Simulation summary

Crystal, Symmetry, Case, Functional, Result
tetragonal BaTiO3, -, uniaxial strain ∥ [001]: -1%, GGA-PBEsol, frequency of the lowest Γ-point optical mode (negative values denote imaginary frequencies) -144.9 cm⁻¹
LuNiP, F-43m, -, PET-OMat-S+D3(BJ) (machine-learned potential), frequency of the lowest Γ-point optical mode (negative values denote imaginary frequencies) 219.5 cm⁻¹
Cu5HgSbO6, P-31c, -, SevenNet-0 (machine-learned potential), frequency of the lowest Γ-point optical mode (negative values denote imaginary frequencies) 38.08 cm⁻¹
KMgP, P4/nmm, -1.5% (110) biaxial strain, GGA-PBEsol, frequency of the lowest Γ-point optical mode (negative values denote imaginary frequencies) 105.8 cm⁻¹; average high-frequency dielectric constant 6.088; orientationally averaged refractive index in the long-wavelength limit 2.467
In4P2AsN, R3m, -, SevenNet-l3i5 (machine-learned potential), frequency of the lowest Γ-point optical mode (negative values denote imaginary frequencies) 43.10 cm⁻¹
PbAl2HfO6, R32, -, MACE-MPA-0+D3(BJ) (machine-learned potential), frequency of the lowest Γ-point optical mode (negative values denote imaginary frequencies) -223.5 cm⁻¹
HgZnSeTe, P3m1, same cell size and shape as CdZnSeTe, GGA-PBEsol, frequency of the lowest Γ-point optical mode (negative values denote imaginary frequencies) 23.75 cm⁻¹
LiAg2Cd, Fm-3m, same cell size and shape as ScAg2Cd, GGA-PBEsol, frequency of the lowest Γ-point optical mode (negative values denote imaginary frequencies) 70.93 cm⁻¹
TaW3, P2/m, -, SevenNet-0 (machine-learned potential), frequency of the lowest Γ-point optical mode (negative values denote imaginary frequencies) 71.80 cm⁻¹
TiTaCo6, P4/mmm, -, LDA, frequency of the lowest Γ-point optical mode (negative values denote imaginary frequencies) 146.6 cm⁻¹
WMoP3Bi, Cm, -, PET-MAD-S 1.6 (machine-learned potential), frequency of the lowest Γ-point optical mode (negative values denote imaginary frequencies) 97.18 cm⁻¹
Cd4HgS5, I-4, -, GGA-PBEsol, frequency of the lowest Γ-point optical mode (negative values denote imaginary frequencies) 42.02 cm⁻¹
VRe3P4, Pmm2, -, PET-OMat-S (machine-learned potential), frequency of the lowest Γ-point optical mode (negative values denote imaginary frequencies) 88.87 cm⁻¹
MgSiSb2, P3m1, -, PET-OMat-S (machine-learned potential), frequency of the lowest Γ-point optical mode (negative values denote imaginary frequencies) 34.63 cm⁻¹
ZrN, P63/mmc, -, PET-OMat-S (machine-learned potential), frequency of the lowest Γ-point optical mode (negative values denote imaginary frequencies) 114.2 cm⁻¹
Fe2NiCu, Cm, -, PET-OMat-S (machine-learned potential), frequency of the lowest Γ-point optical mode (negative values denote imaginary frequencies) 76.85 cm⁻¹